Relaxed structures from a DFT study of the etch step (*O)3Si(OH) + HF(g) + NH3(g) → (*O)3SiF + H2O(g) + NH3(g) (HF replacing OH, with NH3 as the proton's relay) on amorphous SiO2 with 2.1 OSiMe3 and 2.1 OH per nm²

They can include metastable forms, forms that only their symmetry keeps from distorting, and reference structures, such as a clean host or a free molecule. Many lattices were held, and may come from another functional. Learned potentials proposed many of the starting structures, and made any amorphous part.

A slab (9 C, 1 F, 40 H, 1 N, 60 O and 32 Si atoms), relaxed in r2SCAN+rVV10 with the first 34 atoms held:
143
Lattice="12.0481 0 0 -0.1842 12.0409 0 0 0 27.5" pbc="T T F"
H 6.495 8.504 6
H 1.397 2.37 6.221
H 5.891 4.253 6.189
H 11.44 11.547 6.235
O 0.269 11.591 6.618
O 0.771 2.226 6.933
O 8.161 3.645 7.092
H 10.633 4.226 7.212
Si 6.606 3.958 7.436
Si 6.571 8.685 7.449
Si 0.771 0.764 7.654
O 7.192 10.182 7.743
H 2.94 4.14 7.884
Si 9.444 3.98 8.027
O 5.941 2.668 8.148
O 7.549 7.546 8.092
O 5.076 8.57 8.086
O 2.237 0.405 8.21
O 6.488 5.182 8.481
O 9.145 0.083 8.704
O 11.695 0.874 8.784
O 9.067 5.368 8.81
O 3.884 10.753 8.875
O 9.703 2.679 8.951
Si 7.654 6.183 8.968
Si 7.948 10.878 9
Si 3.326 0.06 9.347
Si 10.2 1.178 9.301
Si 4.285 9.267 9.312
O 8.806 9.659 9.647
O 2.968 8.441 9.835
O 6.863 11.426 10.101
O 5.329 9.28 10.562
O 2.308 11.819 10.685
Si 3.012 4.294 9.33
O 3.012 5.892 9.448
O 4.474 1.163 9.661
Si 5.366 2.516 9.669
O 4.384 3.747 9.991
O 1.806 3.595 10.162
O 7.326 6.428 10.536
Si 2.853 7.015 10.566
O 6.536 2.624 10.806
O 10.333 1.084 10.908
Si 9.204 9.476 11.211
O 1.41 6.783 11.27
O 10.691 10.01 11.475
O 11.738 3.244 11.568
O 4.145 7.015 11.564
Si 1.306 3.311 11.682
O 9.007 7.967 11.724
Si 7.098 11.479 11.697
O 9.048 3.161 11.786
Si 10.457 2.339 11.941
Si 4.962 8.392 11.903
Si 7.605 2.441 12.016
Si 7.665 7.082 11.97
Si 2.014 0.289 12.142
O 7.914 0.856 12.092
O 8.185 10.366 12.099
O 1.983 1.923 12.226
O 0.324 11.824 12.375
O 6.409 7.997 12.496
O 1.692 4.58 12.65
Si 1.162 6.127 12.74
O 5.827 11.247 12.668
O 3.946 9.233 12.836
Si 11.407 10.612 12.793
O 7.945 6.039 13.163
O 11.694 6.169 13.317
O 0.239 9.373 13.348
O 2.767 11.615 13.269
O 10.719 1.818 13.442
O 7.125 2.812 13.522
O 1.946 7.189 13.708
O 10.298 11.242 13.823
Si 3.361 10.258 13.942
Si 1.146 8.473 14.349
Si 5.947 11.242 14.313
H 8.024 10.393 14.378
Si 10.27 0.693 14.51
Si 8.251 6.382 14.742
O 6.178 0.721 14.797
Si 7.321 1.851 14.843
O 9.723 7.075 14.81
O 7.158 10.266 14.79
O 8.726 1.038 14.87
Si 11.24 6.551 14.858
H 7.08 8.302 14.938
O 2.282 9.492 14.886
O 4.588 10.625 14.924
O 7.161 7.426 15.349
O 0.113 7.81 15.399
H 7.726 4.337 15.72
O 8.352 5.076 15.651
O 11.156 0.737 15.841
O 11.491 5.288 15.796
O 7.071 2.782 16.128
H 4.782 4.825 16.09
H 4.028 1.814 16.208
H 10.434 9.655 16.155
H 0.591 2.615 16.625
H 1.94 3.755 16.733
H 1.238 10.932 16.688
H 9.005 10.537 16.759
H 5.183 9.552 16.976
C 10.051 10.284 16.963
C 5.243 4.717 17.078
H 6.612 8.777 17.097
C 4.543 1.749 17.17
C 1.013 3.431 17.218
H 6.02 5.482 17.166
Si 11.041 11.838 17.227
H 4.929 0.734 17.287
Si 5.91 2.995 17.335
Si 11.867 4.848 17.351
N 6.028 9.485 17.539
C 0.791 11.472 17.527
H 6.668 10.857 17.576
F 7.047 11.792 17.571
H 1.549 0.352 17.672
H 9.781 3.568 17.667
H 1.546 6.595 17.706
H 4.472 4.934 17.825
H 10.063 9.682 17.879
H 3.802 1.932 17.956
H 1.276 3.035 18.205
C 10.281 4.383 18.198
H 9.594 5.234 18.207
C 0.625 6.29 18.214
H -0.034 7.162 18.25
H 9.441 1.013 18.405
H 0.916 10.853 18.422
H 5.76 9.137 18.453
C 10.484 0.766 18.625
H 11.031 1.692 18.817
C 6.791 2.832 18.956
H 7.626 3.535 19.031
H 7.181 1.817 19.065
H 10.449 4.065 19.232
H 0.883 6.022 19.244
H 10.494 0.172 19.544
H 6.11 3.027 19.791

A slab (9 C, 1 F, 40 H, 1 N, 60 O and 32 Si atoms), relaxed in r2SCAN+rVV10 with the first 34 atoms held:
143
Lattice="12.0481 0 0 -0.1842 12.0409 0 0 0 27.5" pbc="T T F"
H 6.495 8.504 6
H 1.397 2.37 6.221
H 5.891 4.253 6.189
H 11.44 11.547 6.235
O 0.269 11.591 6.618
O 0.771 2.226 6.933
O 8.161 3.645 7.092
H 10.633 4.226 7.212
Si 6.606 3.958 7.436
Si 6.571 8.685 7.449
Si 0.771 0.764 7.654
O 7.192 10.182 7.743
H 2.94 4.14 7.884
Si 9.444 3.98 8.027
O 5.941 2.668 8.148
O 7.549 7.546 8.092
O 5.076 8.57 8.086
O 2.237 0.405 8.21
O 6.488 5.182 8.481
O 9.145 0.083 8.704
O 11.695 0.874 8.784
O 9.067 5.368 8.81
O 3.884 10.753 8.875
O 9.703 2.679 8.951
Si 7.654 6.183 8.968
Si 7.948 10.878 9
Si 3.326 0.06 9.347
Si 10.2 1.178 9.301
Si 4.285 9.267 9.312
O 8.806 9.659 9.647
O 2.968 8.441 9.835
O 6.863 11.426 10.101
O 5.329 9.28 10.562
O 2.308 11.819 10.685
Si 3.013 4.294 9.33
O 3.011 5.891 9.449
O 4.474 1.163 9.662
Si 5.366 2.516 9.67
O 4.384 3.748 9.991
O 1.806 3.594 10.16
O 7.327 6.428 10.537
Si 2.852 7.016 10.567
O 6.533 2.623 10.81
O 10.332 1.085 10.908
Si 9.204 9.477 11.212
O 1.41 6.784 11.272
O 10.689 10.011 11.478
O 11.737 3.247 11.564
O 4.144 7.016 11.565
Si 1.305 3.311 11.679
O 9.008 7.968 11.725
Si 7.098 11.48 11.698
O 9.046 3.163 11.786
Si 10.455 2.343 11.938
Si 4.963 8.392 11.903
Si 7.604 2.441 12.02
Si 7.665 7.082 11.971
Si 2.015 0.289 12.142
O 7.916 0.856 12.093
O 8.186 10.368 12.099
O 1.98 1.923 12.226
O 0.326 11.823 12.378
O 6.408 7.996 12.497
O 1.692 4.578 12.649
Si 1.164 6.125 12.742
O 5.828 11.249 12.671
O 3.947 9.234 12.834
Si 11.409 10.61 12.796
O 7.948 6.04 13.163
O 11.698 6.166 13.322
O 0.239 9.37 13.348
O 2.769 11.618 13.27
O 10.72 1.823 13.437
O 7.128 2.809 13.528
O 1.949 7.187 13.71
O 10.305 11.242 13.83
Si 3.363 10.259 13.94
Si 1.15 8.471 14.349
Si 5.95 11.241 14.316
H 8.032 10.4 14.402
Si 10.279 0.697 14.508
Si 8.256 6.382 14.743
O 6.184 0.718 14.803
Si 7.33 1.846 14.848
O 9.727 7.077 14.814
O 7.158 10.26 14.791
O 8.734 1.031 14.872
Si 11.243 6.552 14.863
H 7.083 8.3 14.944
O 2.284 9.493 14.884
O 4.59 10.624 14.924
O 7.164 7.422 15.352
O 0.118 7.812 15.401
O 8.361 5.072 15.644
H 7.734 4.334 15.717
O 11.176 0.757 15.831
O 11.494 5.293 15.808
O 7.09 2.774 16.137
H 4.038 1.89 16.218
H 4.901 4.895 16.197
H 10.518 9.666 16.179
H 0.602 2.642 16.645
H 1.295 10.967 16.691
H 1.946 3.783 16.795
H 9.078 10.532 16.778
H 5.17 9.558 16.978
C 10.129 10.298 16.981
H 6.592 8.767 17.095
C 4.55 1.785 17.179
C 5.346 4.73 17.184
Si 11.095 11.87 17.222
H 4.899 0.754 17.271
C 1.009 3.453 17.256
H 6.148 5.464 17.309
Si 5.958 2.98 17.372
Si 11.853 4.864 17.369
N 6.017 9.484 17.535
C 0.854 11.542 17.51
F 7.064 11.775 17.533
H 1.601 0.435 17.601
H 6.673 10.844 17.552
H 9.77 3.576 17.663
H 1.513 6.624 17.738
H 4.575 4.941 17.932
H 10.153 9.708 17.904
H 3.814 1.973 17.969
H 1.249 3.047 18.244
C 10.263 4.389 18.202
H 9.573 5.238 18.21
C 0.59 6.315 18.237
H -0.077 7.182 18.259
H 9.488 1.034 18.396
H 1 10.97 18.432
H 5.752 9.146 18.454
C 10.532 0.796 18.619
H 11.07 1.726 18.811
C 6.846 2.732 18.979
H 7.204 1.702 19.05
H 7.702 3.406 19.073
H 10.426 4.067 19.236
H 0.836 6.054 19.272
H 10.544 0.202 19.539
H 6.174 2.921 19.822

A slab (9 C, 1 F, 35 H, 59 O and 32 Si atoms), relaxed in r2SCAN+rVV10 with the first 34 atoms held:
136
Lattice="12.0481 0 0 -0.1842 12.0409 0 0 0 27.5" pbc="T T F"
H 6.495 8.504 6
H 1.397 2.37 6.221
H 5.891 4.253 6.189
H 11.44 11.547 6.235
O 0.269 11.591 6.618
O 0.771 2.226 6.933
O 8.161 3.645 7.092
H 10.633 4.226 7.212
Si 6.606 3.958 7.436
Si 6.571 8.685 7.449
Si 0.771 0.764 7.654
O 7.192 10.182 7.743
H 2.94 4.14 7.884
Si 9.444 3.98 8.027
O 5.941 2.668 8.148
O 7.549 7.546 8.092
O 5.076 8.57 8.086
O 2.237 0.405 8.21
O 6.488 5.182 8.481
O 9.145 0.083 8.704
O 11.695 0.874 8.784
O 9.067 5.368 8.81
O 3.884 10.753 8.875
O 9.703 2.679 8.951
Si 7.654 6.183 8.968
Si 7.948 10.878 9
Si 3.326 0.06 9.347
Si 10.2 1.178 9.301
Si 4.285 9.267 9.312
O 8.806 9.659 9.647
O 2.968 8.441 9.835
O 6.863 11.426 10.101
O 5.329 9.28 10.562
O 2.308 11.819 10.685
Si 3.01 4.295 9.331
O 3.019 5.892 9.451
O 4.474 1.161 9.662
Si 5.362 2.515 9.665
O 4.378 3.743 9.993
O 1.798 3.602 10.16
O 7.306 6.448 10.525
Si 2.856 7.016 10.568
O 6.537 2.621 10.793
O 10.333 1.092 10.908
Si 9.202 9.476 11.213
O 1.416 6.783 11.274
O 10.684 10.021 11.466
O 11.737 3.25 11.58
O 4.145 7.02 11.57
Si 1.305 3.316 11.682
O 9.015 7.961 11.714
Si 7.112 11.475 11.703
O 9.042 3.167 11.787
Si 10.452 2.346 11.944
Si 4.971 8.39 11.908
Si 7.603 2.439 12.001
Si 7.674 7.08 11.96
Si 2.004 0.296 12.134
O 7.924 0.857 12.085
O 8.174 10.348 12.097
O 1.986 1.929 12.223
O 0.314 11.84 12.355
O 6.411 7.976 12.523
O 1.703 4.579 12.651
Si 1.17 6.125 12.743
O 5.847 11.266 12.701
Si 11.405 10.621 12.781
O 3.966 9.238 12.85
O 7.98 5.982 13.089
O 11.702 6.157 13.318
O 0.25 9.381 13.314
O 2.752 11.616 13.259
O 10.698 1.824 13.445
O 7.084 2.799 13.498
O 1.942 7.192 13.716
O 10.321 11.25 13.825
Si 3.343 10.262 13.938
Si 1.134 8.482 14.335
Si 5.894 11.298 14.334
Si 10.253 0.686 14.503
Si 8.342 6.139 14.678
Si 7.32 1.876 14.83
O 9.715 7.005 14.803
F 7.106 10.423 14.847
O 6.155 0.755 14.87
O 8.707 1.044 14.875
H 4.222 3.428 14.854
H 5.244 4.873 14.948
Si 11.254 6.545 14.859
O 2.266 9.498 14.88
O 4.546 10.67 14.928
H 6.802 7.711 15.103
O 8.684 4.73 15.348
O 0.084 7.841 15.38
C 4.649 4.169 15.538
O 7.128 6.88 15.463
H 8.023 4.132 15.739
O 11.124 0.753 15.847
O 11.575 5.31 15.814
H 3.819 4.736 15.972
O 7.091 2.795 16.137
H 10.449 9.669 16.192
H 0.488 2.589 16.681
H 8.999 10.518 16.734
H 1.214 10.93 16.73
H 1.89 3.656 16.79
H 4.472 1.222 16.942
Si 5.681 3.382 16.871
C 10.043 10.302 16.985
Si 11.023 11.865 17.233
C 0.948 3.384 17.275
Si 11.864 4.854 17.379
C 0.773 11.515 17.543
H 1.53 0.402 17.636
H 6.758 5.476 17.616
C 4.806 1.958 17.679
H 9.742 3.619 17.653
H 1.575 6.555 17.786
H 10.042 9.713 17.908
C 6.274 4.627 18.109
H 3.922 2.316 18.217
C 10.24 4.438 18.18
H 9.567 5.301 18.156
H 1.184 2.981 18.265
C 0.639 6.267 18.273
H -0.004 7.153 18.296
H 9.438 1.106 18.395
H 5.452 1.448 18.4
H 0.908 10.943 18.467
C 10.465 0.808 18.627
H 5.433 5.019 18.689
H 11.037 1.715 18.834
H 6.988 4.181 18.809
H 10.372 4.142 19.226
H 0.869 5.993 19.308
H 10.439 0.21 19.544

A slab (9 C, 1 F, 35 H, 59 O and 32 Si atoms), relaxed in r2SCAN+rVV10 with the first 34 atoms held:
136
Lattice="12.0481 0 0 -0.1842 12.0409 0 0 0 27.5" pbc="T T F"
H 6.495 8.504 6
H 1.397 2.37 6.221
H 5.891 4.253 6.189
H 11.44 11.547 6.235
O 0.269 11.591 6.618
O 0.771 2.226 6.933
O 8.161 3.645 7.092
H 10.633 4.226 7.212
Si 6.606 3.958 7.436
Si 6.571 8.685 7.449
Si 0.771 0.764 7.654
O 7.192 10.182 7.743
H 2.94 4.14 7.884
Si 9.444 3.98 8.027
O 5.941 2.668 8.148
O 7.549 7.546 8.092
O 5.076 8.57 8.086
O 2.237 0.405 8.21
O 6.488 5.182 8.481
O 9.145 0.083 8.704
O 11.695 0.874 8.784
O 9.067 5.368 8.81
O 3.884 10.753 8.875
O 9.703 2.679 8.951
Si 7.654 6.183 8.968
Si 7.948 10.878 9
Si 3.326 0.06 9.347
Si 10.2 1.178 9.301
Si 4.285 9.267 9.312
O 8.806 9.659 9.647
O 2.968 8.441 9.835
O 6.863 11.426 10.101
O 5.329 9.28 10.562
O 2.308 11.819 10.685
Si 3.011 4.295 9.33
O 3.022 5.892 9.45
O 4.474 1.16 9.662
Si 5.362 2.514 9.665
O 4.379 3.742 9.993
O 1.798 3.604 10.16
O 7.307 6.448 10.525
Si 2.857 7.016 10.567
O 6.537 2.62 10.793
O 10.332 1.092 10.908
Si 9.201 9.475 11.213
O 1.416 6.782 11.271
O 10.684 10.021 11.465
O 11.737 3.25 11.578
O 4.145 7.02 11.57
Si 1.305 3.317 11.682
O 9.015 7.961 11.715
Si 7.113 11.475 11.703
O 9.042 3.168 11.784
Si 10.451 2.347 11.943
Si 4.971 8.39 11.908
Si 7.604 2.44 12
Si 7.674 7.079 11.961
Si 2.003 0.297 12.133
O 7.924 0.857 12.086
O 8.174 10.348 12.097
O 1.987 1.93 12.223
O 0.312 11.844 12.353
O 6.411 7.975 12.523
O 1.7 4.58 12.652
Si 1.168 6.126 12.74
O 5.847 11.265 12.7
Si 11.404 10.624 12.78
O 3.967 9.239 12.85
O 7.979 5.981 13.09
O 11.698 6.163 13.309
O 0.253 9.386 13.312
O 2.75 11.617 13.259
O 10.696 1.827 13.444
O 7.085 2.8 13.497
O 1.94 7.192 13.714
O 10.318 11.252 13.822
Si 3.342 10.262 13.938
Si 1.133 8.484 14.333
Si 5.894 11.298 14.333
Si 10.253 0.688 14.502
Si 8.34 6.135 14.68
Si 7.321 1.878 14.83
H 4.22 3.372 14.795
O 9.713 7 14.806
F 7.105 10.422 14.847
O 6.158 0.755 14.867
O 8.709 1.05 14.88
H 5.219 4.833 14.888
Si 11.254 6.546 14.853
O 2.266 9.498 14.88
O 4.546 10.672 14.927
H 6.803 7.71 15.105
O 8.68 4.726 15.353
O 0.079 7.844 15.375
C 4.624 4.128 15.477
O 7.125 6.877 15.463
H 8.016 4.134 15.748
O 11.131 0.752 15.84
O 11.587 5.31 15.802
H 3.778 4.687 15.89
O 7.078 2.799 16.136
H 10.47 9.667 16.201
H 0.456 2.575 16.657
H 1.892 3.598 16.744
H 9.016 10.513 16.738
H 1.225 10.928 16.72
Si 5.645 3.374 16.838
H 4.449 1.205 16.913
C 10.061 10.303 16.99
C 0.949 3.356 17.243
Si 11.039 11.869 17.229
Si 11.915 4.862 17.362
C 0.789 11.517 17.533
H 1.55 0.401 17.622
C 4.78 1.944 17.648
H 6.673 5.494 17.582
H 9.763 3.703 17.707
H 1.701 6.499 17.682
H 10.063 9.718 17.917
C 6.192 4.643 18.073
H 3.897 2.294 18.191
H 1.186 2.948 18.23
C 10.3 4.51 18.213
H 9.656 5.396 18.193
C 0.774 6.252 18.209
H 0.168 7.162 18.249
H 9.457 1.114 18.387
H 5.433 1.439 18.366
H 0.925 10.947 18.458
C 10.486 0.822 18.618
H 5.33 5.026 18.629
H 11.055 1.734 18.811
H 6.896 4.217 18.795
H 1.036 5.978 19.236
H 10.448 4.223 19.259
H 10.466 0.236 19.543

A slab (9 C, 1 F, 35 H, 59 O and 32 Si atoms), relaxed in r2SCAN+rVV10 with the first 34 atoms held:
136
Lattice="12.0481 0 0 -0.1842 12.0409 0 0 0 27.5" pbc="T T F"
H 6.495 8.504 6
H 1.397 2.37 6.221
H 5.891 4.253 6.189
H 11.44 11.547 6.235
O 0.269 11.591 6.618
O 0.771 2.226 6.933
O 8.161 3.645 7.092
H 10.633 4.226 7.212
Si 6.606 3.958 7.436
Si 6.571 8.685 7.449
Si 0.771 0.764 7.654
O 7.192 10.182 7.743
H 2.94 4.14 7.884
Si 9.444 3.98 8.027
O 5.941 2.668 8.148
O 7.549 7.546 8.092
O 5.076 8.57 8.086
O 2.237 0.405 8.21
O 6.488 5.182 8.481
O 9.145 0.083 8.704
O 11.695 0.874 8.784
O 9.067 5.368 8.81
O 3.884 10.753 8.875
O 9.703 2.679 8.951
Si 7.654 6.183 8.968
Si 7.948 10.878 9
Si 3.326 0.06 9.347
Si 10.2 1.178 9.301
Si 4.285 9.267 9.312
O 8.806 9.659 9.647
O 2.968 8.441 9.835
O 6.863 11.426 10.101
O 5.329 9.28 10.562
O 2.308 11.819 10.685
Si 3.012 4.293 9.329
O 3.021 5.891 9.453
O 4.472 1.161 9.66
Si 5.363 2.514 9.664
O 4.378 3.742 9.993
O 1.797 3.6 10.154
O 7.297 6.468 10.513
Si 2.86 7.017 10.566
O 6.538 2.622 10.784
O 10.338 1.097 10.908
Si 9.188 9.477 11.218
O 1.415 6.788 11.269
O 10.672 10.017 11.48
O 11.732 3.267 11.571
O 4.139 7.025 11.577
Si 1.301 3.314 11.674
O 9.009 7.962 11.733
Si 7.106 11.49 11.706
O 9.037 3.171 11.773
Si 10.447 2.358 11.937
Si 4.978 8.391 11.915
Si 7.595 2.45 12.003
Si 7.672 7.071 11.957
Si 1.997 0.292 12.132
O 7.929 0.869 12.082
O 8.157 10.35 12.098
O 1.973 1.926 12.22
O 0.307 11.835 12.349
O 6.408 7.945 12.535
O 1.707 4.578 12.643
Si 1.177 6.122 12.731
O 5.839 11.3 12.705
Si 11.389 10.631 12.789
O 3.985 9.24 12.87
O 7.991 5.908 13.011
O 11.704 6.141 13.306
O 0.227 9.39 13.343
O 2.737 11.609 13.258
O 10.72 1.837 13.435
O 7.052 2.833 13.48
O 1.929 7.194 13.716
O 10.309 11.269 13.83
Si 3.353 10.271 13.947
Si 1.129 8.487 14.338
Si 5.891 11.372 14.342
Si 10.238 0.713 14.493
Si 8.511 5.728 14.535
O 9.123 4.237 14.707
Si 7.33 1.963 14.848
Si 11.275 6.512 14.849
O 6.155 0.831 14.861
O 8.702 1.089 14.853
O 9.692 6.819 14.851
O 2.271 9.493 14.883
F 7.112 10.515 14.862
O 4.545 10.722 14.931
H 9.965 4.178 15.179
H 5.077 4.71 15.153
H 3.97 3.347 15.364
O 0.067 7.82 15.374
H 6.774 6.772 15.456
O 7.284 5.965 15.568
O 11.115 0.788 15.838
O 11.61 5.247 15.791
C 4.564 4.097 15.897
O 7.126 2.825 16.178
H 10.533 9.684 16.231
H 3.869 4.745 16.442
H 9.023 10.499 16.643
H 1.192 11.005 16.836
H 0.476 2.614 16.854
C 10.051 10.324 16.975
H 4.657 1.084 17.1
Si 5.789 3.296 17.056
H 1.881 3.66 17.067
Si 10.976 11.919 17.237
Si 11.834 4.906 17.414
C 0.891 3.42 17.465
H 9.628 3.758 17.592
C 0.716 11.596 17.625
H 1.467 0.485 17.73
C 5.02 1.794 17.848
H 1.543 6.609 17.796
H 10.003 9.763 17.914
H 6.862 5.334 17.955
H 9.507 5.467 18.012
C 10.139 4.578 18.109
C 0.572 6.373 18.242
H -0.054 7.267 18.162
H 9.316 1.148 18.283
C 6.396 4.445 18.383
H 5.736 1.273 18.492
H 4.168 2.088 18.473
H 1.022 3.046 18.486
C 10.334 0.871 18.578
H 0.816 11.036 18.561
H 10.88 1.791 18.796
H 7.136 3.943 19.014
H 5.569 4.759 19.028
H 10.183 4.319 19.171
H 0.732 6.168 19.305
H 10.267 0.292 19.505

A slab (9 C, 1 F, 40 H, 1 N, 60 O and 32 Si atoms), relaxed in r2SCAN+rVV10 with the first 34 atoms held:
143
Lattice="12.0481 0 0 -0.1842 12.0409 0 0 0 27.5" pbc="T T F"
H 6.495 8.504 6
H 1.397 2.37 6.221
H 5.891 4.253 6.189
H 11.44 11.547 6.235
O 0.269 11.591 6.618
O 0.771 2.226 6.933
O 8.161 3.645 7.092
H 10.633 4.226 7.212
Si 6.606 3.958 7.436
Si 6.571 8.685 7.449
Si 0.771 0.764 7.654
O 7.192 10.182 7.743
H 2.94 4.14 7.884
Si 9.444 3.98 8.027
O 5.941 2.668 8.148
O 7.549 7.546 8.092
O 5.076 8.57 8.086
O 2.237 0.405 8.21
O 6.488 5.182 8.481
O 9.145 0.083 8.704
O 11.695 0.874 8.784
O 9.067 5.368 8.81
O 3.884 10.753 8.875
O 9.703 2.679 8.951
Si 7.654 6.183 8.968
Si 7.948 10.878 9
Si 3.326 0.06 9.347
Si 10.2 1.178 9.301
Si 4.285 9.267 9.312
O 8.806 9.659 9.647
O 2.968 8.441 9.835
O 6.863 11.426 10.101
O 5.329 9.28 10.562
O 2.308 11.819 10.685
Si 3.015 4.289 9.329
O 3.039 5.886 9.467
O 4.474 1.158 9.658
Si 5.367 2.509 9.665
O 4.375 3.732 9.998
O 1.791 3.603 10.147
O 7.303 6.452 10.52
Si 2.86 7.022 10.565
O 6.54 2.629 10.784
O 10.348 1.098 10.905
Si 9.18 9.462 11.217
O 1.404 6.802 11.251
O 10.675 9.982 11.46
O 11.723 3.279 11.571
O 4.122 7.041 11.606
Si 1.288 3.31 11.662
O 9.007 7.946 11.736
Si 7.093 11.477 11.722
O 9.04 3.159 11.785
Si 10.451 2.348 11.946
Si 4.98 8.415 11.919
Si 7.598 2.432 12
Si 7.672 7.057 11.969
Si 1.981 0.29 12.123
O 7.938 0.858 12.05
O 8.156 10.337 12.092
O 1.961 1.927 12.215
O 0.291 11.827 12.299
O 6.398 7.933 12.519
O 1.705 4.586 12.627
Si 1.146 6.121 12.696
Si 11.404 10.606 12.754
O 5.853 11.304 12.752
O 3.992 9.245 12.893
O 7.939 5.902 13.05
O 11.684 6.17 13.266
O 0.272 9.372 13.286
O 2.693 11.6 13.259
O 10.765 1.802 13.428
O 7.042 2.804 13.476
O 1.935 7.157 13.712
O 10.347 11.228 13.818
H 5.183 5.921 13.864
Si 3.35 10.291 13.962
H 3.752 6.672 14.266
Si 1.131 8.482 14.32
Si 5.926 11.319 14.422
Si 10.258 0.67 14.471
O 9.232 4.214 14.562
Si 8.526 5.678 14.556
N 4.663 6.363 14.619
O 8.716 1.029 14.769
Si 7.358 1.916 14.829
Si 11.264 6.504 14.828
O 9.689 6.802 14.847
O 6.179 0.81 14.907
O 2.278 9.462 14.881
H 5.301 7.222 15.046
O 7.107 10.404 14.996
O 4.493 10.785 14.955
H 2.175 3.608 15.068
H 9.914 4.089 15.232
H 6.828 9.482 15.23
O 0.064 7.813 15.342
H 4.535 5.671 15.356
H 0.88 2.513 15.57
F 6.148 8.044 15.601
O 7.372 5.823 15.665
O 11.095 0.759 15.843
O 11.632 5.246 15.762
H 7.016 6.748 15.773
C 1.602 3.253 15.932
O 7.299 2.829 16.135
H 10.633 9.62 16.076
H 4.484 3.777 16.509
H 2.421 6.424 16.463
H 9.093 10.361 16.499
H 2.296 2.735 16.602
Si 0.725 4.633 16.812
C 10.123 10.208 16.84
H 1.266 11.147 16.825
H 5.372 5.15 17.244
Si 10.959 11.825 17.201
C 1.876 6.008 17.315
C 5.067 4.109 17.377
H 5.241 0.932 17.623
Si 6.568 3.021 17.601
C 0.709 11.629 17.635
H 1.356 0.561 17.824
H 1.325 6.833 17.775
H 10.085 9.6 17.751
H 11.033 3.313 17.92
H 2.616 5.652 18.037
H 6.862 0.636 18.247
H 9.25 1.011 18.186
C 6.037 1.356 18.243
C 11.81 4.002 18.266
H 4.409 4.054 18.25
H 8.15 4.776 18.256
H 0.838 11.018 18.534
C 10.198 0.624 18.572
C 7.787 3.856 18.726
H 11.316 4.817 18.803
H 8.648 3.22 18.949
H 10.739 1.452 19.034
H 0.396 3.461 18.975
H 5.661 1.434 19.268
H 9.775 11.942 19.358
H 7.32 4.128 19.678

A slab (9 C, 36 H, 60 O and 32 Si atoms), relaxed in r2SCAN+rVV10 with the first 34 atoms held:
137
Lattice="12.0481 0 0 -0.1842 12.0409 0 0 0 27.5" pbc="T T F"
H 6.495 8.504 6
H 1.397 2.37 6.221
H 5.891 4.253 6.189
H 11.44 11.547 6.235
O 0.269 11.591 6.618
O 0.771 2.226 6.933
O 8.161 3.645 7.092
H 10.633 4.226 7.212
Si 6.606 3.958 7.436
Si 6.571 8.685 7.449
Si 0.771 0.764 7.654
O 7.192 10.182 7.743
H 2.94 4.14 7.884
Si 9.444 3.98 8.027
O 5.941 2.668 8.148
O 7.549 7.546 8.092
O 5.076 8.57 8.086
O 2.237 0.405 8.21
O 6.488 5.182 8.481
O 9.145 0.083 8.704
O 11.695 0.874 8.784
O 9.067 5.368 8.81
O 3.884 10.753 8.875
O 9.703 2.679 8.951
Si 7.654 6.183 8.968
Si 7.948 10.878 9
Si 3.326 0.06 9.347
Si 10.2 1.178 9.301
Si 4.285 9.267 9.312
O 8.806 9.659 9.647
O 2.968 8.441 9.835
O 6.863 11.426 10.101
O 5.329 9.28 10.562
O 2.308 11.819 10.685
Si 3.014 4.293 9.329
O 3.03 5.891 9.454
O 4.474 1.16 9.66
Si 5.365 2.513 9.666
O 4.377 3.739 9.994
O 1.796 3.604 10.152
O 7.303 6.465 10.515
Si 2.863 7.018 10.565
O 6.538 2.624 10.79
O 10.347 1.099 10.906
Si 9.183 9.473 11.217
O 1.412 6.794 11.257
O 10.669 10.011 11.467
O 11.728 3.275 11.57
O 4.136 7.03 11.583
Si 1.296 3.317 11.671
O 9.003 7.964 11.744
Si 7.092 11.496 11.707
O 9.041 3.168 11.788
Si 10.452 2.356 11.94
Si 4.977 8.395 11.919
O 7.951 0.864 12.049
Si 7.599 2.44 12.006
Si 7.669 7.062 11.963
Si 2.001 0.295 12.132
O 8.15 10.349 12.107
O 1.968 1.93 12.218
O 0.308 11.834 12.339
O 6.408 7.944 12.531
O 1.698 4.585 12.64
Si 1.166 6.13 12.717
O 5.839 11.334 12.717
Si 11.408 10.615 12.768
O 3.993 9.25 12.874
O 7.987 5.904 13.021
O 11.692 6.168 13.283
O 0.252 9.377 13.307
O 2.733 11.612 13.261
O 10.751 1.816 13.43
O 7.055 2.792 13.49
O 1.932 7.181 13.714
O 10.32 11.233 13.818
Si 3.364 10.282 13.956
Si 1.139 8.485 14.327
H 7.909 10.286 14.331
Si 5.928 11.326 14.375
Si 10.258 0.686 14.475
Si 8.52 5.704 14.54
O 9.184 4.232 14.661
O 8.708 1.01 14.784
Si 7.351 1.911 14.847
Si 11.271 6.518 14.839
O 6.174 0.795 14.918
O 9.688 6.812 14.858
O 2.272 9.493 14.879
O 7.123 10.361 14.884
O 4.542 10.732 14.946
H 2.134 3.567 15.085
H 9.953 4.173 15.245
O 0.06 7.832 15.354
H 6.8 6.713 15.527
H 0.809 2.51 15.604
O 7.303 5.895 15.594
O 11.105 0.759 15.838
O 11.614 5.26 15.784
C 1.554 3.233 15.951
H 10.566 9.661 16.089
O 7.291 2.804 16.161
H 2.539 6.305 16.366
H 4.421 3.681 16.471
H 2.238 2.706 16.624
H 9.054 10.385 16.653
Si 0.738 4.657 16.816
H 1.254 11.116 16.837
C 10.111 10.235 16.898
H 5.257 5.103 17.102
C 1.937 6.015 17.232
Si 10.968 11.855 17.216
C 4.998 4.064 17.318
H 5.315 0.879 17.647
Si 6.52 3.037 17.604
H 1.414 6.905 17.594
C 0.713 11.628 17.639
H 1.384 0.554 17.804
H 10.151 9.615 17.8
H 11.017 3.458 18.023
H 2.628 5.686 18.013
H 9.289 1.103 18.172
H 4.349 4.046 18.2
H 8.065 4.844 18.219
C 6.041 1.375 18.298
C 11.849 4.103 18.321
H 6.904 0.709 18.397
C 10.228 0.702 18.566
H 0.832 11.034 18.55
C 7.717 3.93 18.712
H 11.429 4.955 18.863
H 10.791 1.529 19.004
H 8.59 3.318 18.954
H 0.434 3.54 19.013
H 5.588 1.479 19.289
H 9.976 0.007 19.373
H 7.241 4.218 19.654
